First-principles data

- B6Mg2W (P6/mmm, no. 191): r²SCAN real part of the dielectric constant at a wavelength of 633 nm 8.9, absorptive part ε_2 of the complex permittivity for 633 nm light 1.3
- AmCrS3 (Pnma, no. 62): r²SCAN ω_p 1.00 eV, r.m.s. Fermi speed 0.94 ×10⁵ m/s, resistivity–mean free path product (ρλ) 53.0 ×10⁻¹⁶ Ω m², minimum plasma frequency 0.69 eV, maximum plasma energy ħω_p 1.29 eV, product of resistivity and electron mean free path along the most favourable axis 35.2 ×10⁻¹⁶ Ω m²
- CuMn2O5 (Cc, no. 9): r²SCAN+U ratio of bulk to shear moduli (K/G) 2.17, compressional wave velocity 7.49 km s⁻¹, shear wave velocity 4.00 km s⁻¹, average sound velocity 4.47 km s⁻¹, T_D 625 K, minimum lattice contribution to the thermal conductivity 1.9 W m-1 K-1
- NpO6Pb2Tl2 (C2/m, no. 12): r²SCAN+U heat of formation -1.73 eV per atom
- Ho2O6Rb3Tb (C2/m, no. 12): r²SCAN shifted to the HSE06 gap long-wavelength index of refraction 1.83, high-frequency dielectric constant 3.35, RI at 589 nm 1.86, static electronic birefringence 0.063, birefringence value (Δn) at λ = 589 nm 0.067, constringence 42
- CoCsSe3Ti (P21/m, no. 11): r²SCAN+rVV10 hole effective mass along [010] 1.7 m₀, hole effective mass along c 2.0 m₀, effective mass of holes normal to the (100) plane 18 m₀
- La2IrZn5 (Cmcm), 193Ir Mössbauer spectrum: r²SCAN iridium isomer shift referenced to metallic iridium 1.32 mm/s
- Mo4Ta4W3 (C2/m, no. 12): r²SCAN imaginary part of the dielectric constant due to interband transitions at 0.5 eV 76, imaginary part of the dielectric constant due to interband transitions at 0.75 eV 56, imaginary part of the dielectric constant due to interband transitions at 1 eV 45, imaginary part of the dielectric constant due to interband transitions at 1.25 eV 38, imaginary part of the dielectric constant due to interband transitions at 1.5 eV 32, imaginary part of the dielectric constant due to interband transitions at 2 eV 24